DFT-HSE06 run on FeRu2B3 (iron ruthenium boride) (space group R32, No. 155) finished: formation energy from the elements = -0.12 eV per atom
HSEsol run on SrTcO3 (strontium technetium oxide) (space group C2/m, No. 12) finished: theoretical max. energy gap near E_F = 1.589 eV, theoretical electronic gap between occupied and empty levels = 1.589 eV